Ga3PSb2 (P3m1) (+3% uniaxial strain along [11-20]) was studied in PBEsol, where its avg. transverse strain ε<sub>T</sub> equals -0.736 %.
Within PBEsol, 21R-silicon carbide (+1% uniaxial deformation along [0001]) is found to have an avg. transverse strain ε<sub>T</sub> of -0.090 %.
Cs<sub>2</sub>SrV<sub>4</sub>O<sub>12</sub> (P4/mmm) (-3% uniaxial deformation along [001]) was studied in r2SCAN, where its avg. transverse strain ε<sub>T</sub> equals 0.808 %.
Ti<sub>2</sub>Ta<sub>2</sub>Co<sub>5</sub>Ni (P4mm) (+1% uniaxial deformation along [001]) was studied in PBEsol, where its avg. transverse strain ε<sub>T</sub> equals -0.341 %.
Within PBEsol, 2H-copper aluminum oxide (-4.5% uniaxial deformation along [0001]) (remark: doubtful) is found to have an avg. transverse strain ε<sub>T</sub> of 1.486 %.
Hf2Ti3N5 (I4/mmm) (+2.4% uniaxial strain along [001]) was studied in PBE, where its avg. transverse strain ε<sub>T</sub> equals -0.402 %.
CoNi<sub>3</sub>Si<sub>8</sub> (R-3m) (-2% uniaxial deformation along [100]) was studied in LDA, where its avg. transverse strain ε<sub>T</sub> equals 0.637 %.
MoWAl<sub>2</sub>N<sub>4</sub> (P3m1) (-0.75% uniaxial deformation along [0001]) was studied in PBEsol, where its avg. transverse strain ε<sub>T</sub> equals 0.249 %.
MgZnO<sub>2</sub> (P3m1) (+2.4% uniaxial deformation along [0001]) was studied in PBE, where its avg. transverse strain ε<sub>T</sub> equals -0.689 %.
Within PBE, Ga2NAs (P3m1) (+2% uniaxial strain along [11-20]) is found to have an avg. transverse strain ε<sub>T</sub> of -0.527 %.
L10 NiCu (P4/mmm) (+0.5% uniaxial strain along [110]) was studied in LDA, where its avg. transverse strain ε<sub>T</sub> equals -0.204 %.
Within PBE, Zr<sub>3</sub>O (R-3c) (+0.5% uniaxial deformation along [0001]) is found to have an avg. transverse strain ε<sub>T</sub> of -0.146 %.
PbCdSSe (R3m) (-2% uniaxial deformation along [0001]) was studied in PBEsol, where its avg. transverse strain ε<sub>T</sub> equals 0.699 %.
Within PBE, Ti<sub>2</sub>Nb<sub>2</sub>Co<sub>5</sub>Ni (P4/mmm) (+1.5% uniaxial deformation along [110]) is found to have an avg. transverse strain ε<sub>T</sub> of -0.474 %.
Within PBE, MnGe4Se2Te3 (I4mm) (-1% uniaxial strain along [001]) is found to have an avg. transverse strain ε<sub>T</sub> of 0.066 %.
Nb2MoN3 (P-6m2) (+1.5% uniaxial strain along [1-100]) was studied in r2SCAN, where its avg. transverse strain ε<sub>T</sub> equals -0.371 %.
CoZnTe2 (R3m) (+1.5% uniaxial strain along [1-100]) was studied in PBEsol, where its avg. transverse strain ε<sub>T</sub> equals -0.510 %.
Within PBE+D3(BJ), In<sub>5</sub>GaTe<sub>2</sub>Se<sub>4</sub> (P3m1) (+0.5% uniaxial deformation along [11-20]) is found to have an avg. transverse strain ε<sub>T</sub> of -0.139 %.
Pb<sub>3</sub>S<sub>2</sub>Se (P-3m1) (-0.75% uniaxial deformation along [0001]) was studied in PBEsol, where its avg. transverse strain ε<sub>T</sub> equals 0.264 %.
WMoCo<sub>6</sub> (P-6m2) (+2% uniaxial deformation along [0001]) was studied in PBE, where its avg. transverse strain ε<sub>T</sub> equals -0.440 %.
Within PBEsol, Hf<sub>2</sub>Zr<sub>3</sub>N<sub>5</sub> (R-3m) (+2.4% uniaxial deformation along [1-100]) is found to have an avg. transverse strain ε<sub>T</sub> of -0.667 %.
MgZn<sub>3</sub>O<sub>4</sub> (P3m1) (-3% uniaxial deformation along [0001]) was studied in PBEsol, where its avg. transverse strain ε<sub>T</sub> equals 1.004 %.
Within PBEsol, MgZnSSe (P3m1) (+1.6% uniaxial deformation along [0001]) is found to have an avg. transverse strain ε<sub>T</sub> of -0.444 %.
CuMnO<sub>2</sub> (C2/m) (+0.75% uniaxial deformation along [010]) was studied in PBEsol (remark: doubtful), where its avg. transverse strain ε<sub>T</sub> equals -0.232 %.